Computed values

Task: estimate the MS-B86bl result for Ca2FeO6Zr (space group Fm-3m) (at the lattice parameters of Ba2ZrFeO6).
Answer: electronic DOS in a window of about ±0.2 eV centered on the Fermi energy 0.418 states/eV per atom, spin polarisation near the Fermi level -100 % and highest spin moment of any atom 1.692 Bohr magnetons

Q: What does WC give for CGeSi2 (space group P-4m2) (-1.5% [100] uniaxial strain, lateral dimensions fixed)?
A: The electronic DOS in a window of about ±0.2 eV centered on the Fermi energy is 0.110 states/eV per atom.

Q: What does MN12-SX give for Al3Ir5 (space group Cmmm) (at the lattice parameters of Pt5Al3)?
A: The electronic DOS in a window of about ±0.2 eV centered on the Fermi energy is 0.500 states/eV per atom.

Task: estimate the LDA result for B2Co2Mg (space group I4/mmm).
Answer: electronic DOS in a window of about ±0.2 eV centered on the Fermi energy 0.275 states/eV per atom

Task: estimate the LAK result for Cu3IrMg2 (space group R-3m).
Answer: electronic DOS in a window of about ±0.2 eV centered on the Fermi energy 0.419 states/eV per atom

Q: What does r2SCAN-L give for BaIr2BAs (space group I4mm)?
A: The electronic DOS in a window of about ±0.2 eV centered on the Fermi energy is 0.301 states/eV per atom.

Task: estimate the OFR2 result for MoN2Ti (space group Pmmn).
Answer: electronic DOS in a window of about ±0.2 eV centered on the Fermi energy 0.196 states/eV per atom

Q: What does WC give for PtRu2 (space group I4/mmm)?
A: The electronic DOS in a window of about ±0.2 eV centered on the Fermi energy is 0.893 states/eV per atom and the mean Fermi velocity ⟨vF⟩ is 5.374 10⁵ m/s.

Q: What does PBEsol+SOC give for Si2Ge3C (space group Imm2) (+0.75% shear strain between [010] and [100])?
A: The electronic DOS in a window of about ±0.2 eV centered on the Fermi energy is 0.044 states/eV per atom.

Task: estimate the PBEsol result for AgMg2Zn3 (space group R-3m).
Answer: electronic DOS in a window of about ±0.2 eV centered on the Fermi energy 0.270 states/eV per atom

Q: What does r2SCAN give for LuTa2Ge2 (space group I4/mmm)?
A: The electronic DOS in a window of about ±0.2 eV centered on the Fermi energy is 0.257 states/eV per atom, the ħω_p (directional average) is 4.231 eV, the basal-plane Drude plasma energy ħω_p is 4.885 eV, the Drude plasma energy ħω_p along the c axis is 2.446 eV, the orientation-averaged ρλ product is 19.88 10⁻¹⁶ Ω m² and the (ρλ)_ab is 15.86 10⁻¹⁶ Ω m².

Q: What does WC give for PdPtW (space group Cmcm)?
A: The electronic DOS in a window of about ±0.2 eV centered on the Fermi energy is 0.628 states/eV per atom.

Q: What does r2SCAN give for SnSi4Ge2C (space group Pm) (+2% biaxial strain in the (001) plane, other dimensions held)?
A: The electronic DOS in a window of about ±0.2 eV centered on the Fermi energy is 0.098 states/eV per atom, the E(ε) − E(0) is 10.09 meV/atom and the mean in-plane normal stress in the tension-positive convention is 3.964 GPa.

Task: estimate the HSE06 result for Ca2Pd2Si (space group Immm) (at the lattice parameters of La2Pd2Si) (remark: doubtful).
Answer: electronic DOS in a window of about ±0.2 eV centered on the Fermi energy 0.416 states/eV per atom

Task: estimate the SCAN+rVV10 result for ordered RuGe0.5Si0.5 (space group Fm-3m).
Answer: electronic DOS in a window of about ±0.2 eV centered on the Fermi energy 0.160 states/eV per atom and mean Fermi velocity ⟨vF⟩ 9.439 10⁵ m/s

Task: estimate the LDA result for CuMg2Ta (space group I4/mmm).
Answer: electronic DOS in a window of about ±0.2 eV centered on the Fermi energy 0.579 states/eV per atom

Q: What does r2SCAN+SOC give for AgCa2Pd3 (space group R-3m)?
A: The electronic DOS in a window of about ±0.2 eV centered on the Fermi energy is 0.383 states/eV per atom.

Q: What does HSEsol give for AgCuLaSr (space group F-43m)?
A: The electronic DOS in a window of about ±0.2 eV centered on the Fermi energy is 0.721 states/eV per atom and the mean Fermi velocity ⟨vF⟩ is 4.401 10⁵ m/s.

Task: estimate the PBEsol result for ε-Au3In (under an applied pressure of 9 GPa).
Answer: electronic DOS in a window of about ±0.2 eV centered on the Fermi energy 0.287 states/eV per atom

Q: What does r2SCAN give for AuInNi (space group F-43m)?
A: The electronic DOS in a window of about ±0.2 eV centered on the Fermi energy is 0.645 states/eV per atom and the mean Fermi velocity ⟨vF⟩ is 6.539 10⁵ m/s.

Q: What does optB88-vdW give for AsIn3P2 (space group P-3m1) (ε_[0001] = -1%, uniaxial)?
A: The electronic DOS in a window of about ±0.2 eV centered on the Fermi energy is 0.513 states/eV per atom.

Q: What does v2-sregTM give for CoInSc2 (space group P4/mmm)?
A: The electronic DOS in a window of about ±0.2 eV centered on the Fermi energy is 0.454 states/eV per atom, the mean Fermi velocity ⟨vF⟩ is 4.530 10⁵ m/s, the spin polarisation near the Fermi level is 6.23 % and the highest spin moment of any atom is 1.298 Bohr magnetons.

Q: What does HSE12s+SOC give for GePdPt (space group P4/nmm) (at the lattice parameters of PdNiGe)?
A: The electronic DOS in a window of about ±0.2 eV centered on the Fermi energy is 0.129 states/eV per atom.

Task: estimate the r2SCAN result for InPt2Te3 (space group P-3m1).
Answer: electronic DOS in a window of about ±0.2 eV centered on the Fermi energy 0.410 states/eV per atom, ħω_p (directional average) 5.915 eV, basal-plane Drude plasma energy ħω_p 6.124 eV, Drude plasma energy ħω_p along the c axis 5.473 eV, orientation-averaged ρλ product 13.20 10⁻¹⁶ Ω m² and (ρλ)_ab 12.21 10⁻¹⁶ Ω m²

Q: What does PBEsol give for NbV2 (space group Fd-3m)?
A: The electronic DOS in a window of about ±0.2 eV centered on the Fermi energy is 1.469 states/eV per atom, the Hill shear modulus is 28.55 GPa, the polycrystalline Young's modulus (Hill) is 81.75 GPa, the elastic stiffness coefficient c11 is 236.1 GPa, the elastic stiffness coefficient c12 is 181.4 GPa and the elastic stiffness coefficient c44 is 29.40 GPa.

Q: What does PBEsol give for TaMoAu2 (space group Cmmm) (on the lattice of TaMoIr2)?
A: The electronic DOS in a window of about ±0.2 eV centered on the Fermi energy is 0.912 states/eV per atom, the mean Fermi velocity ⟨vF⟩ is 3.706 10⁵ m/s, the ħω_p (directional average) is 5.724 eV and the orientation-averaged ρλ product is 7.441 10⁻¹⁶ Ω m².

Task: estimate the r2SCAN result for Hf3O (space group R-3c).
Answer: electronic DOS in a window of about ±0.2 eV centered on the Fermi energy 0.276 states/eV per atom

Q: What does AM05 give for Zr2AuGa (space group P4/mmm)?
A: The electronic DOS in a window of about ±0.2 eV centered on the Fermi energy is 0.773 states/eV per atom and the mean Fermi velocity ⟨vF⟩ is 4.127 10⁵ m/s.

Q: What does WC give for Al7Ni (space group C2/m)?
A: The electronic DOS in a window of about ±0.2 eV centered on the Fermi energy is 0.376 states/eV per atom.

Q: What does PBEsol+SOC give for C2NbW (space group R3m)?
A: The electronic DOS in a window of about ±0.2 eV centered on the Fermi energy is 0.368 states/eV per atom and the mean Fermi velocity ⟨vF⟩ is 4.837 10⁵ m/s.

Task: estimate the HSE12s result for YTiIr2 (space group P4/mmm).
Answer: electronic DOS in a window of about ±0.2 eV centered on the Fermi energy 0.642 states/eV per atom and mean Fermi velocity ⟨vF⟩ 3.683 10⁵ m/s

Q: What does PBEsol give for Sr6AsN (space group C2/m) (-1% uniaxial strain along [100])?
A: The electronic DOS in a window of about ±0.2 eV centered on the Fermi energy is 0.829 states/eV per atom, the E(ε) − E(0) is 0.511 meV/atom and the uniaxial tensile stress (negative in compression) is -0.334 GPa.